Simulation summary

Crystal & Symmetry & Case & Method & Result \\
\hline
monoclinic TlFe$_3$Te$_3$ & P2$_1$/m & - & r2SCAN & D$_{calc}$ 7.35 g/cc; E$_{compound}$ − E$_{competing}$ phases 43 meV atom⁻¹; atomization energy per atom 3.40 eV per atom; N(E$_F$) 0.67 per eV per atom \\
NiAs-type TiS & - & non-spin-polarized & PBE & G-modulus 86 GPa; E 215 GPa \\
cubic IrAs$_2$ & Pa-3 & - & PBE & formation energy -0.30 eV per atom \\
orthorhombic NaTcO(AsO$_4$) & Pna2$_1$ & - & r2SCAN & volume per atom 14.1 Å³/atom \\